compound & space group & case & functional & remark & quadrupole coupling eQVzz/h of ⁶⁹Ga [MHz] & net spin on the atom (in its Voronoi cell) [electrons] \\
\hline
wurtzite GaN & P63mc & O on N's site next to interstitial F, charge +1, spin 1/2, about C1 symmetry, nucleus: Ga with 4 N at 1.89 to 1.95 Å, 1.89 Å from the atom with the most spin & r²SCAN on HSE06 geometries & this charge is never the stable one & 16.7 & -0.005 \\